First-principles data

A15 Nb3Rh | DFT (LDA) | electronic DOS in a window of about ±0.4 eV centered on the Fermi energy: 0.907 states/eV per atom